{"formula": "Sr₃V₂WO₉", "sg": "P4/mmm", "xc": "r²SCAN", "formation energy [eV per atom]": -2.94}
{"formula": "Fe₈Co₇Pd(110) surface", "sg": "Pm-3m", "xc": "r²SCAN", "surface energy [J/m²]": 2.43}
{"formula": "Ti₂GeN", "sg": "P6₃/mmc", "xc": "r²SCAN", "density [g/cm³]": 5.94, "energy above competing phases [meV/atom]": 23, "cohesive energy [eV/atom]": 5.80, "states at Fermi level [per eV per atom]": 0.50}
{"formula": "Sc₆Al₂N(100) surface", "sg": "Fm-3m", "xc": "r²SCAN", "surface energy [J/m²]": 1.35}
{"formula": "CaHf3S6", "sg": "R-3", "xc": "r²SCAN+rVV10", "formation energy [eV per atom]": -1.91}
{"formula": "BaGa₄O₇", "sg": "C2/c", "xc": "r²SCAN", "shear modulus [GPa]": 37, "Young's modulus [GPa]": 99}
{"formula": "MgB₂Se₄", "sg": "I-4", "xc": "r²SCAN", "electronic permittivity by r2SCAN": 6.26}
{"formula": "LiPdH₂", "sg": "I4₁/amd", "xc": "r²SCAN", "shear modulus [GPa]": 45, "Young's modulus [GPa]": 117}
{"formula": "LuOBr", "sg": "P4/nmm", "xc": "r²SCAN+rVV10", "formation energy [eV per atom]": -3.18}
{"formula": "Lu₃YO₆", "sg": "Ia-3", "xc": "r²SCAN with the gap of HSE06, with independent particles", "highest principal long-wave refractive index": 1.92, "energy of the single oscillator that stands for its dispersion [eV]": 10.8}
{"formula": "Ni₂MnS₃", "sg": "R3m", "xc": "Meep, on r²SCAN with the gap of HSE06", "wire-grid extinction ratio at 193 nm [dB]": 37.2, "wire-grid transmittance at 193 nm [%]": 26}
{"formula": "Hf₂B₃", "sg": "Cmcm", "xc": "r²SCAN+rVV10", "bulk modulus [GPa]": 234}
{"formula": "iron monoaluminide", "sg": "P4/mmm", "xc": "r²SCAN", "formation energy [eV per atom]": -0.25, "measured": "FeAl (B2, Pm-3m): formation enthalpy = -12.2 kcal/mol"}
{"formula": "Mg₂MnF₆", "sg": "P-31m", "xc": "r²SCAN+U", "bulk modulus [GPa]": 95}
{"formula": "La₂Rh₃Ga₉", "sg": "Cmcm", "xc": "r²SCAN", "Fermi velocity [10⁵ m/s]": 4.18}
{"formula": "Ag₂Sc₃AsTe₄", "sg": "R-3m", "xc": "r²SCAN+rVV10", "density [g/cm³]": 6.29, "energy above competing phases [meV/atom]": 23, "cohesive energy [eV/atom]": 4.25, "states at Fermi level [per eV per atom]": 0.09}
{"formula": "CaLaTi₂O₅N", "sg": "Pc", "xc": "Meep, on r²SCAN with the gap of HSE06", "efficiency of a flat lens's zone at 532 nm [%]": 68}
{"formula": "Sr₂HgGe", "sg": "Fm-3m", "xc": "r²SCAN", "volume [Å³ per atom]": 29.7}
{"formula": "Li₂ZrS₃", "sg": "C2/m", "xc": "HSE", "calculated band gap [eV]": 2.32}
{"formula": "Ir2Pt6BeSi3", "sg": "R3m", "xc": "r²SCAN", "volume [Å³ per atom]": 14.7}
{"formula": "Ba₃Sb(20-1) surface", "sg": "C2/m", "xc": "r²SCAN+rVV10", "surface energy [J/m²]": 0.48}
{"formula": "Na₄LiAgAl₂F₁₂", "sg": "R3", "xc": "r²SCAN", "volume [Å³ per atom]": 11.4}
{"formula": "AcAlN₂", "sg": "P2₁/c", "xc": "HSE", "calculated least direct gap [eV]": 3.60, "calculated band gap with spin-orbit coupling [eV]": 3.57, "density [g/cm³]": 7.53, "energy above competing phases [meV/atom]": 53}
{"formula": "NaCuS₂", "sg": "Cmcm", "xc": "r²SCAN", "magnetic moment [μB per atom]": 0.00}